Simulation summary

La3RhAl3Sn2 (P31m, #157), substitutional Sb on the Sn site, 1 out of 6 | DFT-HSE06 | N(E) within ~0.4 eV of E_F: 0.357 states/eV per atom
BaIr (Pnma, #62) | BEEF-vdW | N(E) within ~0.4 eV of E_F: 0.639 states/eV per atom
Hf3Zr3GaBi2 (P-62m, #189) | DFT-r2SCAN | N(E) within ~0.4 eV of E_F: 0.388 states/eV per atom
BaAg2Zn2 (I4/mmm, #139), (100) slab, 7.1 Å thick | DFT-PBEsol | work function Φ: 3.3 eV